Computed values

EuPRbS₄ (space group P2₁/m) by r2SCAN+rVV10 → electron mass (along b) 0.61 m_e, electron mass (at 12° from [10−1]) 0.85 m_e, electron mass (at 9° from [101]) 1.3 m_e
C₁₈H₁₈O₂ (space group P1̄) by r2SCAN+rVV10 → electron mass (along a) 2.3 m_e